Fe1 Pt2 Ti1, thin film exposing the (100) face, about 8 Å thick ({110} on the underlying tetragonal axes), with Ni for the outermost Fe by GGA-PBEsol (remark: doubtful) -> density of states within about 0.2 eV of the Fermi level 0.950 states/eV per atom, spin polarisation near the Fermi level -37.68 %, largest spin moment on one atom 2.355 μB
C4 Mo1 Ti3 [R3̄m], (112̄0) surface, 6.1 Å film by rev-vdW-DF2 -> density of states within about 0.2 eV of the Fermi level 0.456 states/eV per atom
Pt6 Sc1 Y5 [C2/m], neutral missing Y atom (next to 8 Pt, 2 Sc and 4 Y), 24-atom cell by r2SCAN meta-GGA -> density of states within about 0.4 eV of the Fermi level 0.560 states/eV per atom
Ag7 Au4 Sb1 [C2/m] by PET-OMAD-S (machine-learned potential) -> lowest optical phonon at the zone centre (negative if imaginary) 40.47 cm⁻¹